First-principles data

Within hybrid DFT (HSE06), Na3Mn2UTe6 [C2/m] is found to have a calculated bandgap of 0.4 eV.
OPaS2Tl [P4/mmm, tetragonal] was studied in DFT (r2SCAN), where its energy separation between the two highest valence bands equals 0.27 eV.